Simulation summary

At the PET-MAD corrected by r2SCAN, by classical dynamics level, orthorhombic NaAl₂F₇ (space group Imma, No. 74) (element: Na, temperature: 600, vacancies: 2) shows a log Na-ion conductivity (or upper bound) at 600 K with 2% Na vacancies of -2.75 log₁₀ of S/cm and an activation energy for Na diffusion with 2% Na vacancies from MD with a DFT-corrected potential of 0.31 eV.